Simulation summary

HSE12s gives tetragonal Ti8AlC4 in #87 an electronic DOS in a window of about ±0.4 eV centered on the Fermi energy of 0.436 states/eV per atom.
r²SCAN+rVV10 gives cadmium substituting for magnesium (Cd_Mg) in γ-Mg2GeO4 (1 in 16) a substitution energy of 4.31 eV.
HSE06 hybrid DFT predicts that tetragonal Rb2K2OBr2(100) surface in #139 (10.3 Å film) has a theoretical band gap of 2.05 eV.
OFR2 gives cadmium substituting for indium (Cd_In) in tetragonal Mg4Ag3In in #123 (1 in 4) (remark: doubtful: it includes the strain energy of another functional's geometry) a substitution energy of -0.07 eV.
SevenNet-l3i5 (machine-learned potential) predicts that orthorhombic RbSc2F7 in #65 has a Voigt–Reuss–Hill shear modulus of 37.84 GPa, an E_Hill of 96.72 GPa, a Poisson's ratio (Voigt–Reuss–Hill average) of 0.278, a polycrystalline longitudinal sound velocity of 5.989 km s⁻¹, an aggregate shear-wave velocity V_S of 3.320 km s⁻¹ and a Debye temperature derived from elastic moduli of 447.3 K.
r2SCAN meta-GGA gives As substituting for O in ZnAlNO in Pmc21 (1 in 8) a substitution energy of 7.48 eV.
DFT (PBEsol) gives trigonal NiAl5(10-10) surface in #164 (4.9 Å film) a surface energy per unit area of 1.15 J/m^2.
r2SCAN meta-GGA predicts that cadmium substituting for palladium (Cd_Pd) in A15 Ti3Pd (1 in 8) has a substitution energy of 1.37 eV.
DFT (PBEsol) gives trigonal Sn3Ge4C(11-20) surface in #156 (6.1 Å film) (remark: doubtful) an electronic DOS in a window of about ±0.2 eV centered on the Fermi energy of 0.238 states/eV per atom.
MACE-MPA-0 (machine-learned potential) gives tetragonal CrPd4Au4 in #139 (remark: not the ground state) an elastic modulus C44 of 58.05 GPa, a Poisson's ratio (Voigt–Reuss–Hill average) of 0.363, a polycrystalline longitudinal sound velocity of 3.691 km s⁻¹, an aggregate shear-wave velocity V_S of 1.714 km s⁻¹ and a Debye temperature derived from elastic moduli of 225.6 K.
rVV10 predicts that La2HFCl4 in C2/m (remark: doubtful) has a directional harmonic mean hole mass ⟨1/m_h*⟩⁻¹ of 2.891 m0.
HSE06+D3(BJ) gives a neutral Zn interstitial in ZnTe in P-3m1 (36-atom cell) a theoretical electronic gap between occupied and empty levels of 0.164 eV, a total spin moment per cell of 0.000 μ_B and a max. atomic spin moment m_s of 0.000 μ_B.
HSE06 hybrid DFT gives a film with its surfaces parallel to the (100) planes of Ba3Al2Sn2 (about 11 Å thick, with Cd for the outermost Al) a theoretical band gap of 0.00 eV.
N12 predicts that cubic Ca2NF(001) surface in #227 (12.3 Å film) has a theoretical lowest direct band-gap energy E_dir of 1.344 eV.
rVV10 predicts that a neutral titanium vacancy (V_Ti) in trigonal Hf2TiS2Se4 in #164 (36-atom cell, from the pure elements) has a ΔE_f of 6.70 eV.
HSE06 hybrid DFT gives Ti substituting for Cr in CrRhPtPd in P4mm (1 in 8) an electronic DOS in a window of about ±0.4 eV centered on the Fermi energy of 0.506 states/eV per atom, a spin polarization near the Fermi level of 0.93 %, a total spin moment per cell of 2.272 μ_B and a max. atomic spin moment m_s of 3.055 μ_B.